Simulation summary

compound  symmetry  functional  remark  energy relative to the P2/m order [meV/atom]
triclinic SrCaSnGeSe4  P-1  HISS  doubtful: it includes the strain energy of another functional's geometry  -27.45
orthorhombic Mg2ZrTaN4  Cmmm  PET-OMat-S (machine-learned potential)  -  -12.26
orthorhombic TiV2CrN4  Cmmm  SOGGA  doubtful: it includes the strain energy of another functional's geometry  8.791
triclinic Ba2SrCaS4  P-1  HSE06  -  18.89